Compound  Space group  System  Theory  Remark  Result
added W atom in a-GeS2  -  total cell charge +2, mean over cells of the lowest-energy site  DFT-r2SCAN  a learned potential made the glass; the guest binds to a flaw of the glass in some cells  Bader charge on the W atom 1.81 e; total magnetisation 0.0 Bohr magnetons
hexagonal HfB2  #191  W dopant on a Hf site (W_Hf)  DFT-r2SCAN  -  Bader charge on W 0.98 e; local magnetic moment on W 0 Bohr magnetons; V_rel -4.5 Å^3; minimum W-B distance 2.49 Å; minimum W-Hf distance 3.13 Å